{"formula": "amorphous SiO2 with 4.1 Si-CH3 per nm²", "case": "surface Si atom (bonded to 2 O and C, and to O of the adsorbate; 1.8 Å below the adsorbate-free surface's top heavy atom) beside reacted MeCHO (turned into C3H7O (with CH3 from the slab, on Si)), coverage 0.69 per nm²", "xc": "r2SCAN+rVV10", "remark": "one small patch, and a learned potential made the glass; other products may be lower", "shortest bond length Si-O [Å]": 1.63, "longest bond length Si-O [Å]": 1.64, "bond length Si-C [Å]": 1.84, "bond length Si-O (to the adsorbate) [Å]": 1.62}